compound & space group & system & functional & remark & result \\
\hline
Ba$_{2}$Cr$_{7}$Ga$_{2}$O$_{22}$Sn$_{2}$Zn$_{2}$ & P$\bar{3}$m1 & at a temperature of 300 K & r²SCAN+U & - & median velocity of phonons carrying heat along the best-conducting direction 2.1 km/s; median lifetime of heat-carrying phonons along the direction of highest thermal conductivity 11 ps \\
LiNbO3-type ZnSnO3 & R3c & - & r²SCAN & signs depend on the cell's orientation & Pockels coefficient r$_{13}$ -2.21 pm/V; Pockels coefficient r$_{33}$ -0.99 pm/V; Pockels coefficient r$_{51}$ -0.88 pm/V; Pockels coefficient r$_{22}$ 0.18 pm/V \\
iron tantalum sulfide FeTa$_{2}$S$_{6}$ & Cm & electrons as charge carriers & r²SCAN with spin–orbit coupling & The undoped crystal's own electrons and holes change the coefficient by 10 μV/K or more up to 10¹⁸ per cm³ at 900 K, and the second set's often at heavier doping and lower temperature too. Those values hang on the gap, and on giving electrons and holes the same relaxation time. r2SCAN usually makes a gap too narrow. HSE06 gives these bands a gap of 1.79 eV & Seebeck coefficient at 300 K and a carrier concentration of 1e+18 cm⁻³ -721 μV K⁻¹; Seebeck coefficient at 300 K and a carrier concentration of 1e+19 cm⁻³ -523 μV K⁻¹; Seebeck coefficient at 300 K and a carrier concentration of 1e+20 cm⁻³ -332 μV K⁻¹; Seebeck coefficient at 300 K and a carrier concentration of 1e+21 cm⁻³ -163 μV K⁻¹ \\
BaBiRuO6 & P312 & - & r²SCAN & - & ω$_{max}$ 648 cm-1; mean vibrational frequency 324 cm-1; Debye temperature θ$_{D}$ from the average phonon frequency 621 K; width of the largest phonon bandgap 92 cm-1; vibrational energy at 0 K 60.2 meV per atom; heat capacity per unit mass at constant volume and 298 K 0.326 J g⁻¹ K⁻¹ \\
strontium zinc phosphide Sr$_{2}$ZnP$_{2}$ & Cmc2$_{1}$ & positive charge carriers (holes) & r²SCAN with spin–orbit coupling & - & Seebeck coefficient at 300 K and a carrier concentration of 1e+18 cm⁻³ 425 μV K⁻¹; Seebeck coefficient at 300 K and a carrier concentration of 1e+19 cm⁻³ 234 μV K⁻¹; Seebeck coefficient at 300 K and a carrier concentration of 1e+20 cm⁻³ 87 μV K⁻¹; Seebeck coefficient at 300 K and a carrier concentration of 1e+21 cm⁻³ 43 μV K⁻¹ \\
CaLa2PdO6 & P21/c & at 300 K & r²SCAN & - & κ$_{L}$ along a 3.4 W m-1 K-1; lattice contribution to the b-axis thermal conductivity 3.0 W m-1 K-1; κ$_{lat}$ (c axis) 3.3 W m-1 K-1 \\
zinc indium gallium selenide ZnInGaSe$_{4}$ & I$\bar{4}$ & - & r²SCAN+rVV10 & - & formation energy per atom -0.7 eV per atom \\
Zn2Ni3O8 & P63mc & - & r²SCAN+U & - & Zn c-axis RMS displacement at 298 K 0.079 Å; r.m.s. amplitude of thermal vibration of Zn transverse to the c-axis at T = 298 K 0.069 Å; Ni c-axis RMS displacement at 298 K 0.063 Å; r.m.s. amplitude of thermal vibration of Ni transverse to the c-axis at T = 298 K 0.051 Å; O c-axis RMS displacement at 298 K 0.078 Å; r.m.s. amplitude of thermal vibration of O transverse to the c-axis at T = 298 K 0.068 Å \\
potassium copper thorium sulfide K$_{2}$Cu$_{2}$ThS$_{4}$ & C2/m & positive charge carriers (holes) & r²SCAN with spin–orbit coupling & The undoped crystal's own electrons and holes change the coefficient by 10 μV/K or more up to 10¹⁸ per cm³ at 900 K, and the second set's often at heavier doping and lower temperature too. Those values hang on the gap, and on giving electrons and holes the same relaxation time. r2SCAN usually makes a gap too narrow. HSE06 gives these bands a gap of 1.95 eV & Seebeck coefficient at 900 K and a carrier concentration of 1e+18 cm⁻³ 681 μV K⁻¹; Seebeck coefficient at 900 K and a carrier concentration of 1e+19 cm⁻³ 510 μV K⁻¹; Seebeck coefficient at 900 K and a carrier concentration of 1e+20 cm⁻³ 312 μV K⁻¹; Seebeck coefficient at 900 K and a carrier concentration of 1e+21 cm⁻³ 111 μV K⁻¹ \\
Ba2PtIrN2 & Pmmm & - & r²SCAN & - & dimensionless electron–phonon coupling (EPC) strength λ 0.11; relative contribution of the three lowest phonon branches to λ 18 %; superconducting transition temperature 0.00 K; superconducting critical temperature T$_{c}$ (anisotropic calculation) 0.00 K; renormalized Sommerfeld coefficient γ$_{0}$(1 + λ$_{ep}$) 4.5 mJ/(K² mol of formula units); electronic density of states N(E$_{F}$) for both spin directions 0.29 per eV per atom \\
Tm(HCO$_{2}$)$_{3}$ & R3m & electrons as charge carriers & HSE06 & - & maximum power factor divided by relaxation time at 300 K 9.1 ×10¹⁰ W/(m K² s); maximum power factor divided by relaxation time at 600 K 24 ×10¹⁰ W/(m K² s); maximum power factor divided by relaxation time at 900 K 42 ×10¹⁰ W/(m K² s) \\
scandium lead carbide Sc$_{3}$PbC & Pm$\bar{3}$m & - & r²SCAN & - & rms atomic displacement of scandium per Cartesian direction at 0 K 0.044 Å; rms atomic displacement of lead per Cartesian direction at 0 K 0.032 Å; rms atomic displacement of carbon per Cartesian direction at 0 K 0.055 Å \\
magnesium iridium tantalum oxide MgIrTaO$_{6}$ & P4$_{2}$nm & at a temperature of 600 K & r²SCAN & - & upper cut-off frequency enclosing 50% of the integrated spectral thermal conductivity κ(ω) 57 cm-1; upper cut-off frequency enclosing 90% of the integrated spectral thermal conductivity κ(ω) 178 cm-1 \\
yttrium copper zinc phosphide YCuZnP$_{2}$ & P3m1 & - & r²SCAN & - & heat capacity per unit mass at constant volume and 298 K 0.409 J g⁻¹ K⁻¹ \\
strontium silver antimonide SrAg$_{4}$Sb$_{2}$ & R$\bar{3}$m & electrons as charge carriers & HSE06 with spin–orbit coupling & - & maximum power factor divided by relaxation time at 300 K 4.0 ×10¹⁰ W/(m K² s); maximum power factor divided by relaxation time at 600 K 13 ×10¹⁰ W/(m K² s); maximum power factor divided by relaxation time at 900 K 22 ×10¹⁰ W/(m K² s) \\
O$_{3}$SY$_{3}$ & R$\bar{3}$ & - & r²SCAN & - & rms atomic displacement of yttrium per Cartesian direction at 298 K 0.066 Å; rms atomic displacement of oxygen per Cartesian direction at 298 K 0.076 Å; rms atomic displacement of sulfur per Cartesian direction at 298 K 0.075 Å \\